Crystal  Symmetry  System  Method  Remark  Result
amorphous oxide with a metal composition of In:Ga:Zn = 1:3:2  -  In atom (neighbours O at 2.10, 2.10, 2.10, 2.15 and 2.27 Å; nearest metal Ga at 2.98 Å; 4.73 Å from the defect) at an O vacancy (charge +1; the missing O was bonded to 1 In and 2 Ga; nearest metals In at 2.1 Å, Ga at 2.1 Å, Ga at 2.8 Å, Ga at 3.2 Å and Ga at 3.3 Å)  LAK on r²SCAN geometries  not checked against measurements; a learned potential made the glass; it may ionize in a larger cell; the isotropic part lacks core polarization; this form is never the stable one in HSE06  isotropic part of the ¹¹⁵In hyperfine tensor 254 MHz; principal value of A(¹¹⁵In) with the smallest magnitude 250 MHz; middle eigenvalue of the In-115 hyperfine matrix (ordered by magnitude) 251 MHz; strongest principal hyperfine coupling to the indium-115 nucleus 262 MHz
free-standing (010) slab of polar orthorhombic (Pca21) ZrO2 with 6 cation layers  -  polar direction c, 3 O → 2 N exchanges at a density of 1 per 27 Å² on each side  r²SCAN+rVV10  not checked against measurements  average nearest-neighbour bond length in cation plane 1 counted inwards from the surface (mean of upper and lower faces) 2.051 angstrom; average nearest-neighbour bond length in cation plane 2 counted inwards from the surface (mean of upper and lower faces) 2.164 angstrom; average nearest-neighbour bond length in cation plane 3 counted inwards from the surface (mean of upper and lower faces) 2.150 angstrom
fluorinated (001)-oriented m-HfO2 slab with 7.6 bridge-bonded F atoms per nm²  -  C atom (in C3H9Si; bonded to 3 H and Si; C-Si 1.87 Å) of reacted SiMe3Cl (split into C3H9Si (on O) and Cl (on Hf)), adsorbed at an areal density of 0.95/nm²  r²SCAN ΔSCF on r²SCAN+rVV10 geometries  not checked against measurements; one of several forms of this termination; the surface is metastable, as it has a lower form; other products may be lower  ΔEB(C 1s) relative to C bound to one Si and 3 H in gaseous (CH3)3SiCl -0.50 eV; initial-state part of the C 1s shift (relative to C bonded to 3 H and Si in gaseous SiMe3Cl) 0.75 eV; final-state (screening) part of the C 1s shift (relative to C bonded to 3 H and Si in gaseous SiMe3Cl) -1.25 eV
ScAl7N8  Cm, #8  Co_i, alloy with an ordered atomic arrangement  hybrid DFT (HSE06)  a lower state may be missing; a further charge may be stable; this method missed its lab check  max. stable charge state q 3 e; lowest stable charge state -1 e
wz-AlN:Mg,Mo with 6.25% Mg and 2.08% Mo as percentages of all cation sites  -  zero stress, one Al44Mg3MoN48 special quasirandom structure (SQS), single-domain  DFT-PBEsol  not checked against measurements  piezoelectric modulus e33 1.75 C/m²; piezoelectric modulus e31 -0.65 C/m²; piezoelectric modulus e15 -0.32 C/m²; effective piezoelectric stress coefficient e31,f of a clamped film -1.26 C/m²
am-InGaZnO4  -  Zn atom (bonded to 4 O; 3.81 Å from the defect) at an O vacancy holding one H (charge -1; as H on metal; the missing O was bonded to 1 Ga and 2 Zn; nearest metals Ga at 1.8 Å, Zn at 2.1 Å, In at 2.5 Å, Zn at 3.0 Å and Zn at 3.4 Å)  LAK on r²SCAN geometries  such values missed their lab check; a learned potential made the glass; metals trap two of the electrons, and in HSE06 such forms are almost never as stable as charge +1; includes a lasting rearrangement of the glass  ⁶⁷Zn quadrupole coupling C_Q (eQV_zz/h) -16.6 MHz
Ti(C6H6)2/TiSi2(021) adsorption system (C49 phase, Si outermost layer, axes ordered a < c < b)  -  -  optB88-vdW//rev-vdW-DF2  the same calculation in rev-vdW-DF2 missed its lab check  ΔE_ads (negative for stable adsorption) -1.01 eV; formation energy referenced to solid Ti and gas-phase CH4 and H2 11.50 eV
ferroelectric LiTaO3  -  Zr_Li, μi = μi(pure element) for every species  rev-vdW-DF2 with HSE06 band edges  not checked against measurements  defect formation energy with EF halfway between the VBM and CBM -4.07 eV; favored charge state for the Fermi level at the gap center 3 e
As2Se3  C2/m  Sb on As's site, on the 4i site with 3 Se neighbours at a mean 2.47 Å, with the pure elements as reservoirs  rev-vdW-DF2 with HSE06 band edges  not checked against measurements  defect formation energy with EF halfway between the VBM and CBM -0.31 eV; favored charge state for the Fermi level at the gap center 0.00 e
clean (110) facet of W  -  reaction Si(nPr)(OMe)3 → C6H15O3Si* + H* (by C-H scission; Si(nPr)(OMe)3 = trimethoxy(propyl)silane), supercell area of 1.13 nm²  r²SCAN+rVV10  -  Bader charge on the reacting W atom in the transition state 0.19 e; Bader charge on the reacting C atom in the transition state 0.30 e; Bader charge on the reacting H atom in the transition state -0.18 e
amorphous oxide with a metal composition of In:Ga:Zn = 1:1:2  -  In atom (with a share of the trapped electrons; neighbours O at 2.10, 2.10, 2.12 and 2.13 Å; nearest metal In at 2.93 Å; 2.44 Å from the defect) at an O vacancy (charge 0; the missing O was bonded to 2 In and 1 Ga; nearest metals In at 2.0 Å, In at 2.4 Å, Ga at 2.6 Å, Zn at 3.1 Å and In at 3.8 Å)  LAK on r²SCAN geometries  such values missed their lab check, which had only other elements; a learned potential made the glass  ¹¹⁵In NQCC (C_Q) 94 MHz; quadrupolar asymmetry 0.25
reaction CH3N(CH3)CH2C(CH3)O(a) → CH3N(CH3)CH2C(CH2)O(a) + H(a) on δ-Ni2Si(100), Ni termination, b < a < c axis convention  -  -  harmonic transition-state theory on RPBE//rev-vdW-DF2  -  lg(k_fwd/s⁻¹) at 200 °C 5.8; lg(k_fwd/s⁻¹) at 300 °C 6.9; lg(k_fwd/s⁻¹) at 400 °C 7.6; lg(k_rev/s⁻¹) at 300 °C, site-normalised, unit coverages 7.5; log10 γ at 300 °C, γ = reaction probability per gas-surface collision -9.1
CH3C(CH3)O_ads on iridium (111)  -  -  r²SCAN+rVV10//rev-vdW-DF2  the same calculation in rev-vdW-DF2 missed its lab check  ΔE_ads (negative for stable adsorption) -1.09 eV; formation energy E_f with respect to gaseous CH4, H2O and H2 2.14 eV
AuAl2  Fm-3m, #225  brittle cleavage parallel to the (100) crystallographic plane, CaF2-type, cut across a 1.50 Å interplanar gap to give one Al- and one Au-terminated surface  DFT (r2SCAN)  -  normal traction Tn at rigid opening δ = 0.15 Å 8.45 GPa; normal traction Tn at rigid opening δ = 0.3 Å 14.6 GPa; normal traction Tn at rigid opening δ = 0.45 Å 18.2 GPa; normal traction Tn at rigid opening δ = 0.6 Å 20.0 GPa; normal traction Tn at rigid opening δ = 0.7 Å 20.4 GPa; normal traction Tn at rigid opening δ = 0.8 Å 20.1 GPa
clean (0001) facet of Ru  -  reaction Ru(dmbd)(CO)3 → Ru(dmbd)(CO)2* + CO* (Ru(dmbd)(CO)3 = tricarbonyl(2,3-dimethylbutadiene)ruthenium) at a full inhibitor layer of trimethoxy(propyl)silane (bound by Si(nPr)(OMe)3 → SiC6H15O3* + ½ H2; 1.9 per nm²), supercell area of 1.57 nm²  optB88-vdW//r²SCAN+rVV10  not checked against measurements; from a constrained structure, not a true saddle; the inhibitors move aside, over an unknown barrier; the top may be a constrained point on the way into the layer  energy of the transition state with respect to the separated reactants 2.54 eV
amorphous In-Zn-O with In:Zn = 1:1  -  O atom (bonded to 3 In; to 4 In without the defect; 3.81 Å from the defect) at interstitial H (charge -1; as a hydroxyl; nearest metals In at 2.6 Å, In at 2.6 Å, Zn at 2.7 Å, In at 2.7 Å and Zn at 2.7 Å)  LAK on r²SCAN geometries  such values missed their lab check; a learned potential made the glass; the structure isn't a minimum in HSE06; it may ionize in a larger cell; metals trap two of the electrons, and in HSE06 such forms are almost never as stable as charge +1; includes a lasting rearrangement of the glass  ¹⁷O QCC (C_Q) 2.11 MHz